First-principles data

When barium at the indium position (Ba$_\text{In}$) in InP (q = -1, without phonon-carrier scattering) is calculated with r2SCAN + T-matrix and Boltzmann transport (remark: this method missed its lab check on dopants that give free carriers; the defect's scattering is probably a little low; rough, as an atom is too loosely held to be harmonic; its structure depends on the supercell's size), the n$_{defect}$ for a 10% reduction in κ$_L$ at room temperature is 1.6e+18 cm^-3 and the n$_{defect}$ for a 50% reduction in κ$_L$ at room temperature is 2.4e+19 cm^-3.
When interstitial N in zinc-blende BP (space group F-43m) (charge -1, no free-carrier scattering) is calculated with PBEsol (partly with r2SCAN force constants) + T-matrix and Boltzmann transport (remark: the same calculation in r2SCAN missed its lab check on dopants that give free carriers; may not be converged in the phonon mesh; from a small supercell, whose images affect the defect strongly; rough, as an atom is too loosely held to be harmonic), the n$_{defect}$ for a 10% reduction in κ$_L$ at room temperature is 7e+18 cm^-3 and the n$_{defect}$ for a 50% reduction in κ$_L$ at room temperature is 1.2e+20 cm^-3.
We ran r2SCAN + T-matrix and Boltzmann transport on magnesium at the hafnium position (Mg$_\text{Hf}$) in monoclinic HfO$_2$ (q = +1, S = 1/2, no electron-phonon scattering, orientational average) (remark: this method missed its lab check on dopants that give free carriers; the defect's scattering is probably a little low; leaves out scattering by the defect's spin or reorientation; the host's anharmonic force constants fit less well than usual; rough, as a distortion around the defect is nearly unstable) and found that its n$_{defect}$ for a 10% reduction in κ$_L$ at room temperature is 1.6e+19 cm^-3 and its n$_{defect}$ for a 50% reduction in κ$_L$ at room temperature is 2.5e+20 cm^-3.
We ran PBEsol (partly with r2SCAN force constants) + T-matrix and Boltzmann transport on Ni on Al's site in zinc-blende AlAs (space group F-43m) (neutral, 3 unpaired electrons) (remark: the same calculation in r2SCAN missed its lab check; leaves out scattering by the defect's spin or reorientation) and found that its n$_{defect}$ for a 10% reduction in κ$_L$ at room temperature is 1.7e+19 cm^-3 and its n$_{defect}$ for a 50% reduction in κ$_L$ at room temperature is 2.4e+20 cm^-3.